DFT results

wurtzite AlN, Mg_{Al}-Ca_{Al} associate, charge +1, spin 3/2, about Cs symmetry, nucleus: N with 2 Al at 1.86 to 1.87 Å, 1 Mg at 2.11 Å and 1 Ca at 2.20 Å, with the most spin
functional: r2SCAN on HSE06 geometries
remark: a state with opposed spins is lower; the ground state is unsure; in a test radical the isotropic part was over 25% off the all-electron value
isotropic ¹⁴N hyperfine coupling a: 12.9 MHz
axial ¹⁴N hyperfine coupling b (A∥ = a + 2b): 11.0 MHz

wurtzite GaN, H_{i}-As_{N} associate, charge 0, spin 1/2, about Cs symmetry, nucleus: N with 4 Ga at 1.94 to 1.95 Å, 4.82 Å from the atom with the most spin, mean of 2 alike
functional: DD-PBE0 on HSE06 geometries
remark: this charge is never the stable one
isotropic ¹⁴N hyperfine coupling a: 3.68 MHz
axial ¹⁴N hyperfine coupling b (A∥ = a + 2b): 0.20 MHz
quadrupole coupling eQVzz/h of ¹⁴N: -0.12 MHz
net spin on the atom (in its Voronoi cell): 0.005 electrons

BN (F-43m), H_{i}-Be_{B} associate, charge -1, spin 1/2, about C3v symmetry, nucleus: N with 3 B at 1.51 to 1.54 Å and 1 Be at 1.68 Å, 1.84 Å from the atom with the most spin, mean of 3 alike
functional: r2SCAN on HSE06 geometries
remark: this charge is never the stable one; in a test radical the isotropic part was over 25% off the all-electron value
isotropic ¹⁴N hyperfine coupling a: 28.5 MHz
axial ¹⁴N hyperfine coupling b (A∥ = a + 2b): 3.53 MHz